Calculated properties

InBNSb (space group P-6m2, no. 187) was studied in PBE+D3, where its cell volume per atom equals 20 A^3/atom.
Within GGA-PBEsol, SnSi11 (space group C222, no. 21) (under biaxial strain of +1.6% in the (001) plane, other dimensions fixed) (remark: doubtful) is found to have an E(ε) − E(0) of 6.464 meV per atom.
CaSrSn2O6 (space group P4/mmm) was studied in mBJ (remark: doubtful), where its directional harmonic mean hole mass ⟨1/m_h*⟩⁻¹ equals 1.278 m0.
Within SCAN, Co6NbTi (space group P4/mmm, no. 123) is found to have a near-Fermi-level density of states (DOS, window half-width ≈ 0.2 eV) of 0.683 states/eV per atom.